At the AM05 level, an As dopant on a Se site (AsSe) in AuGaSe2 (space group P4_2/m) (1 in 16) (remark: doubtful: it includes the strain energy of another functional's geometry) shows a substitutional energy of 1.90 eV. According to DFT (r2SCAN), an Ir dopant on an Al site (IrAl) (site 2 of 3) in MoAl5 (space group P6_322) (1 in 40) has a substitutional energy of -0.11 eV. At the DFT (r2SCAN) level, PtIn (space group Pm-3m) shows a near-Fermi-level density of states (DOS, window half-width ≈ 0.4 eV) of 0.332 states/eV per atom. At the HSE06+D3(BJ) level, a Cl dopant on a S site (ClS) (site 2 of 3) in Mo3ReS6Te2 (space group Pmm2) (16.7% Cl) shows a near-Fermi-level density of states (DOS, window half-width ≈ 0.4 eV) of 0.166 states/eV per atom. At the r2SCAN+D3(BJ) level, a neutral S vacancy (VS) (next to 3 Al and 1 Ga) in a sheet of GaAlS3 (20-atom cell) (remark: doubtful) shows an E_vac − E_VBM of 6.39 eV. According to optB88-vdW, SrMg4Ga2(100) surface (space group Cmmm) (4.5 Å film) has an electron work function of 3.28 eV. At the hybrid DFT (HSE06) level, Mg3Hf2(11-20) surface (space group R-3m) (6.3 Å film) shows a theoretical energy gap of 0.00 eV. At the DFT (r2SCAN) level, Ba3SrTaNbO9 (space group P3m1) shows a calculated density of 6.492 g/cm^3, an average nearest-neighbor distance of 2.175 angstrom, an a of 5.964 angstrom, a mean interatomic distance between tantalum and its 6 nearest neighbouring atoms of 2.015 angstrom and a mean interatomic distance between niobium and its 6 nearest neighbouring atoms of 2.021 angstrom. At the HSE12 level, Na4AgI5(11-20) surface (space group R-3m) (8.9 Å film) shows an E_vac − E_VBM of 6.31 eV. According to hybrid DFT (HSE06), a neutral Ir vacancy (VIr) in Mg3IrCu2 (space group P-3m1) (48-atom cell, from the pure elements) (remark: doubtful: it includes the strain energy of another functional's geometry) has a formation energy of 0.94 eV. According to rMS-RPBEl, NbPdSi (space group Pnma) has a near-Fermi-level density of states (DOS, window half-width ≈ 0.4 eV) of 0.546 states/eV per atom. According to r2SCAN+D3(BJ), a neutral V vacancy in VTe2H (space group R3m) (28-atom cell, from the pure elements) has a formation energy of 3.89 eV.